DFT results

With PBEsol ΔSCF on r2SCAN+rVV10 geometries, we obtain for a Cl atom (in ClMoO2; bonded to Mo) of the adsorbed product of the step MoO2Cl2 → MoO2Cl* + Cl* on bare Cu(111) surface (1.14 nm⁻² coverage) (remark: not checked against measurements; the product may have lower forms) a Cl 2p3/2 CLS vs. Mo-bonded Cl in gas-phase MoO2Cl2 (WF of the adsorbate-free surface added) of -3.12 eV.